First-principles data

[r2SCAN] BiRh₃S₆ (#163): K0 = 73 GPa
[r2SCAN] Cu₉Zn₇Ga₂ (#162): K0 = 135 GPa
[r2SCAN+rVV10] (B₂P₃H₁₂)(BF₄) (#1): K0 = 11 GPa
[r2SCAN] Li₁₀Au₃Ge₃Te₂ (#160): K0 = 44 GPa
[r2SCAN] La₃AlO₆ (#36): K0 = 125 GPa
[r2SCAN] Y₂Zr₄O₁₁ (#8): K0 = 208 GPa
[r2SCAN+rVV10] Pb₄AsP₃ (#2): K0 = 27 GPa
[r2SCAN] Dy₂FeB₆ (#51): K0 = 199 GPa
[r2SCAN] stannite Cu₂ZnGeSe₄ (#121): K0 = 68 GPa
[r2SCAN+rVV10] Ta₂Nb₂C₃S₂ (#164): K0 = 116 GPa
[r2SCAN] MnAl₄C₂ (#12): K0 = 106 GPa
[r2SCAN] VO(PO₄) (#44): K0 = 60 GPa